DFT results

Crystal  Symmetry  Case  Theory  Remark  Result
CaAu₅Si₂  Immm  -  rMS-RPBEl  doubtful: it includes the strain energy of another functional's geometry  formation enthalpy -0.35 eV per atom
W6Si3C2N  P2  +0.5% biaxial strain in the (001) plane  r2SCAN  -  longest C bond length in the first coordination shell 2.198 Å
Ag₂PdF₃Br  Amm2  -  PBEsol  -  calculated smallest valence-to-conduction band gap at the same k-point 0.587 eV
CsRbLa2O4  P-6m2  -  rMGGAC  -  effective mass of electrons 0.64 m_e